Calculated properties

When a neutral Pb-on-Br antisite (site 2 of 2) in Na2PbMnBr6 (#146) (30-atom supercell, referenced to the pure elements) is calculated with r2SCAN, the defect formation energy is 4.34 eV.
When a neutral missing Zr atom (site 4 of 4) in Hf2Zr4TiN7 (#8) (42-atom supercell, referenced to the pure elements) is calculated with PBEsol, the defect formation energy is 3.22 eV.